DFT results

| compound | space group | system | method | remark | Fermi contact term for ⁶¹Ni [MHz] |
|---|---|---|---|---|---|
| diamond cubic Si | Fd3̄m | pair made of substitutional Zn and a Ni interstitial, charge -1, spin 1/2, about Cs symmetry, nucleus: Ni with 5 Si at 2.30 to 2.34 Å and 1 Zn at 2.38 Å, part of the defect and with the most spin | r2SCAN on HSE06 geometries | transition-metal guests' couplings missed their lab check; much of the isotropic part may be the PAW potential's error; the orbital term is left out, and may be large | 40.9 |